DFT results

Task: estimate the PET-OMAD-S (machine-learned potential) result for Hf₂Sn₂SeS [No. 99].
Answer: wavenumber of the lowest-lying optical phonon at the Brillouin zone centre (negative if imaginary) 70.27 cm-1

Q: What does HSE06 give for GaBNP [P3m1]?
A: The wavenumber of the lowest-lying optical phonon at the Brillouin zone centre (negative if imaginary) is -165.4 cm-1.

Task: estimate the HSE06 result for the zinc indium nitride Zn₆In₂N [No. 225].
Answer: wavenumber of the lowest-lying optical phonon at the Brillouin zone centre (negative if imaginary) 52.07 cm-1

Task: estimate the SG4 result for Sc₃Ru₂Al intermetallic [No. 123].
Answer: wavenumber of the lowest-lying optical phonon at the Brillouin zone centre (negative if imaginary) 112.6 cm-1

Task: estimate the r²SCAN result for Ba₂GaO₃Cl [No. 129] (lattice fixed to that of Ba₂InO₃Cl).
Answer: wavenumber of the lowest-lying optical phonon at the Brillouin zone centre (negative if imaginary) -167.3 cm-1, average electronic part of the relative permittivity 3.957, directionally averaged long-wavelength refractive index 1.989 and optical birefringence (extraordinary minus ordinary) -0.124

Q: What does PET-OMAD-S (machine-learned potential) give for Ga₅N₂As₂Sb [No. 160]?
A: The wavenumber of the lowest-lying optical phonon at the Brillouin zone centre (negative if imaginary) is 35.84 cm-1.

Task: estimate the PET-MAD-S 1.6 (machine-learned potential) result for HfZr2Al [I4/mmm].
Answer: wavenumber of the lowest-lying optical phonon at the Brillouin zone centre (negative if imaginary) 103.4 cm-1

Q: What does r²SCAN give for Fe₂CoNiPd₄P₄ [No. 121] (+2.25% shear, axes [100] and [001])?
A: The wavenumber of the lowest-lying optical phonon at the Brillouin zone centre (negative if imaginary) is 59.55 cm-1.

Q: What does HSEsol give for La₃In₂ intermetallic [No. 139]?
A: The wavenumber of the lowest-lying optical phonon at the Brillouin zone centre (negative if imaginary) is 18.84 cm-1.

Q: What does LDA give for Cu₅Sn intermetallic [No. 155]?
A: The wavenumber of the lowest-lying optical phonon at the Brillouin zone centre (negative if imaginary) is 79.14 cm-1.

Task: estimate the GGA-PBEsol result for V₂Au intermetallic [No. 12].
Answer: wavenumber of the lowest-lying optical phonon at the Brillouin zone centre (negative if imaginary) 97.09 cm-1

Task: estimate the PET-OMAD-S (machine-learned potential) result for the lead magnesium tin telluride Pb₃MgSnTe₅ [No. 160].
Answer: wavenumber of the lowest-lying optical phonon at the Brillouin zone centre (negative if imaginary) 32.15 cm-1